Simulation summary

Crystal; Symmetry; System; Functional; Remark; Result
WMo3S8; Imm2; +1.5% uniaxial strain along [100], other dimensions held; GFN1-xTB (tight binding); doubtful; hole mass (harmonic mean over directions) 1.239 m_e
Hf2Zr2C3N; #166; biaxially strained by +1.6% in the (10-10) plane; PET-OMat-S (machine-learned potential); -; "energy relative to the unstrained cell 9.686 meV/atom; mean in-plane stress, positive in tension 7.517 GPa"
Fe7Ni; #229; biaxially strained by -1.6% in the (111) plane; PBE; -; net magnetic moment 2.20 μB/atom
ScAl3O6; #146; -; MACE-MPA-0 (machine-learned potential); -; "shear modulus (Hill average) 112.4 GPa; Young's modulus (Hill average) 285.0 GPa; elastic constant C11 392.9 GPa; elastic constant C12 158.7 GPa; elastic constant C13 107.1 GPa; elastic constant C33 325.3 GPa"